DFT results

* LaYRu2Si2 (P4mm): r2SCAN reflectance at 450 nm 43 %, reflectance at 550 nm 47 %, reflectance at 633 nm 46 %, reflectance at 650 nm 47 %
* FeZr$_{3}$ (C2/m): r2SCAN volume-specific absorption cross-section σ$_{abs}$/V of a small sphere in H₂O (400–700 nm) 13 μm²/μm³, volume-specific absorption cross-section σ$_{abs}$/V of a small sphere in H₂O (700–1350 nm) 4.3 μm²/μm³
* Rh$_{2}$MgLa$_{2}$ (Immm): r2SCAN real part of the dielectric constant at a wavelength of 633 nm 2.9, ε$_{2}$ at 633 nm 17
* LaBaAs$_{2}$S$_{6}$ (P2$_{1}$/c): r2SCAN+rVV10 computed E$_{g}$ 1.83 eV